DFT results

We ran HSE06+D3 on trigonal GaAsHBr (P3m1) and found that its calculated Eg^dir is 2.05 eV, its calculated Eg (with SOC) is 1.91 eV, its calculated density is 4.24 g cm⁻³ and its formation energy ΔEcp relative to the most competing phases is 44 meV atom⁻¹.
When Mn3Pt (P63/mmc) is calculated with DFT (r2SCAN), the net magnetic moment μ is 0.9 Bohr magnetons per atom.
We ran DFT (r2SCAN) on the (001) monoclinic BaIn4Se7 surface (Pc) (remark: may be polar) and found that its E_surf is 0.4 J m⁻².
When orthorhombic Sc2Pt3Si2 (Pbam) is calculated with isotropic Eliashberg theory in r2SCAN, the Tc (isotropic Migdal–Eliashberg) is 0.0 K.